Computed values

chalcopyrite ZnSnN2 (I-42d), As substituting for N, 1 in 16 by r2SCAN meta-GGA → unit-cell parameter a 4.822 Å, unit-cell edge length c 9.662 Å, average bond length at the dopant site (4 nearest neighbors) 2.388 Å, relative variation of the volume per atom 4.196 %